{"formula": "NH2 on NH-precovered Rh(111) (4.0 NH/nm²)", "case": "1.01 nm² surface supercell", "xc": "rev-vdW-DF2", "smallest bond length between N of the adsorbate and Rh of the surface [angstrom]": 2.07, "intra-adsorbate N–H bond length [angstrom]": 1.02}